First-principles data

- GaPdU in P-62m, hexagonal, Zn-on-Pd substitution (ZnPd) (next to 6 Ga and 3 U), doped with 11.1% zinc: r²SCAN density of states within about 0.4 eV of the Fermi level 0.985 states/eV per atom, spin polarisation near the Fermi level 54.62 %, net spin moment of the cell 23.7 μB, largest spin moment on one atom 2.357 μB
- Bi4SnCa2 in I4/mmm, tetragonal: HSEsol density of states within about 0.4 eV of the Fermi level 0.403 states/eV per atom
- B1 InAs, W-on-In substitution (WIn), 1 of 16 replaced: TM density of states within about 0.4 eV of the Fermi level 0.442 states/eV per atom
- Ti2IrSi2 in C2/m: LDA density of states within about 0.4 eV of the Fermi level 0.651 states/eV per atom